Calculated properties

Within r2SCAN+rVV10, SrCd2Sb2 (P-3m1) is found to have a net moment of 0.00 μB per atom. Within r²SCAN, Ag<sub>3</sub>SbO<sub>4</sub> (P4<sub>1</sub>22) is found to have a density of 7.58 g/cm³, an energy above competing phases of 6 meV/atom and a cohesive energy of 3.59 eV/atom. Within r²SCAN, calcite-type ScBO<sub>3</sub> (R-3c) is found to have a Debye mean of the sound speeds of 5.50 km/s, a highest sound speed in any direction of 10.38 km/s, a lowest sound speed in any direction of 4.23 km/s, an acoustic impedance of a polycrystal of 31.6 MRayl and a least lattice thermal conductivity at 300 K by Cahill's model of 1.57 W/(m K). Within r2SCAN+U, FeAlF<sub>5</sub> (Immm) is found to have a net moment of 0.00 μB per atom. Within r2SCAN+rVV10, the (010) face of Sn<sub>2</sub>TeS (Pm) is found to have a surface energy of 0.34 J/m². Within r²SCAN, YSc2N3 (P-3m1) is found to have a bulk modulus of 195 GPa. Ag<sub>2</sub>ZnGeTe<sub>4</sub> (I-4) was studied in strained cells' levels (r2SCAN, without spin-orbit coupling), where its holes' deformation potential equals 3.0 eV. LaRh<sub>3</sub>Zn<sub>2</sub> (P6/mmm) was studied in r²SCAN, where its lowest plasma frequency of any direction equals 3.45 eV, its highest plasma frequency of any direction equals 5.55 eV, its plasma frequency along a equals 3.45 eV, its plasma frequency along b equals 3.45 eV, its plasma frequency along c equals 5.55 eV and its root-mean-square Fermi velocity equals 5.01 10⁵ m/s. Within r²SCAN, the (107) face of La<sub>3</sub>Cu<sub>2</sub> (I4/mmm) is found to have a surface energy of 0.81 J/m². Y<sub>2</sub>Co<sub>3</sub>Ru (R-3m) was studied in r²SCAN, where its energy of formation equals -0.17 eV per atom. Within r²SCAN, Mg<sub>2</sub>CoZn<sub>3</sub> (R-3m) is found to have a shear modulus of 58 GPa and a Young's modulus of 141 GPa. Tl<sub>3</sub>NbS<sub>4</sub> (I-43m) was studied in HSE06+D3, where its volume equals 27.0 Å³ per atom. Sr<sub>2</sub>RhO<sub>4</sub> (I4/mmm) was studied in r²SCAN, where its density equals 5.94 g/cm³, its energy above competing phases equals 13 meV/atom, its cohesive energy equals 5.10 eV/atom and its states at Fermi level equals 0.29 per eV per atom. MgTc (P4/nmm) was studied in r2SCAN+rVV10, where its plasma frequency along a equals 5.13 eV, its plasma frequency along b equals 5.13 eV, its plasma frequency along c equals 1.67 eV and its highest plasma frequency of any direction equals 5.13 eV. Within r²SCAN, CrSb<sub>2</sub>S<sub>4</sub>Br (C2/m) is found to have a largest atomic moment of 2.78 μB, a magnetisation of 0.00 T and a lead of parallel spins over the best other order of -2 meV per magnetic atom. ZnBeTe<sub>2</sub> (P-4m2) was studied in Boltzmann equation in r2SCAN, where its share of the lattice thermal conductivity that is tunnelling between modes at 300 K by the Boltzmann equation in r2SCAN equals 0.20 %, its ratio of the lattice thermal conductivity in r2SCAN at 300 K in the best direction to that in the worst equals 1.2, its lattice thermal conductivity in r2SCAN at 300 K in the worst direction equals 17.65 W/(m K), its mean width of the phonons, as a share of their frequency, in r2SCAN at 300 K equals 0.5 % and its mean lattice thermal conductivity at 300 K by the Boltzmann equation in r2SCAN equals 20.05 W/(m K).